Calculated properties

compound & symmetry & method & mixing enthalpy with respect to R3m ScAsO$_{3}$ and R3m ScSbO$_{3}$ [meV/atom] \\
\hline
Sc$_{4}$Sb$_{3}$AsO$_{12}$ & R3m & DFT-r2SCAN & 2.230 \\